| crystal | case | theory | shortest adsorbate-surface H(ads)···Si(surf) contact (non-bonded) [Å] |
|---|---|---|---|
| atomic H adsorbed on α-quartz SiO2(10-10) with 7.6 vicinal silanols per nm² | 0.76/nm² coverage | r2SCAN+rVV10 | 3.14 |